{"compound": "HfCoSi (hafnium cobalt silicide)", "space_group": "P4/nmm, No. 129", "system": "neutral Si-on-Co antisite defect (Si_{Co}), 24-atom cell", "method": "r2SCAN", "DOS within ~0.4 eV of E_F [states/eV per atom]": 0.515}
{"compound": "Mg2Ga", "space_group": "P31c", "method": "OFR2", "DOS within ~0.4 eV of E_F [states/eV per atom]": 0.324}
{"compound": "intermetallic Pt2NiCuAl6", "space_group": "P3m1, No. 156", "system": "Ge substitutional on Al (Ge_{Al}) (next to 3 Cu and 3 Pt), 1 in 24", "method": "BEEF-vdW", "DOS within ~0.4 eV of E_F [states/eV per atom]": 0.223}
{"compound": "MgPd2Au5", "space_group": "Pbam", "system": "neutral Pd vacancy, 32-atom cell", "method": "PBEsol", "DOS within ~0.4 eV of E_F [states/eV per atom]": 0.302}
{"compound": "CrRu3Al2", "space_group": "Cmmm", "method": "OFR2", "DOS within ~0.4 eV of E_F [states/eV per atom]": 0.623, "degree of spin polarisation around E_F [%]": 41.13, "highest spin moment of any atom [μB]": 1.128}
{"compound": "Hf2WTiC4 (hafnium tungsten titanium carbide)", "space_group": "R3m, No. 160", "method": "r²SCAN+SOC", "DOS within ~0.4 eV of E_F [states/eV per atom]": 0.234}
{"compound": "intermetallic TiAgCu4", "space_group": "F-43m, No. 216", "system": "Li substitutional on Cu (Li_{Cu}), 1 in 16", "method": "r2SCAN", "DOS within ~0.4 eV of E_F [states/eV per atom]": 0.559}
{"compound": "CuAgCl8", "space_group": "C2", "method": "LDA", "DOS within ~0.4 eV of E_F [states/eV per atom]": 0.427}